PBE run on Cs12O2Br5Cl3 in R32 (remark: doubtful: it includes the strain energy of another functional's geometry) finished: E_mix (ref. Cs6OCl4 and Cs6OBr4, both R-3c) = 5.581 meV atom⁻¹